- acetic acid adsorbed on W(110), with half a layer of O in threefold hollows (2×1), intact molecule, surface coverage 0.88 nm^-2: r2SCAN+rVV10 shortest O-W bond length between adsorbate and surface 2.19 Å, shortest H···O hydrogen-bond distance in O-H···O, adsorbate as donor 1.55 Å, maximum adsorption-induced C–O bond length change -0.068 Å, maximum adsorption-induced O–H bond length change 0.058 Å, largest change in C-C bond length on adsorption -0.019 Å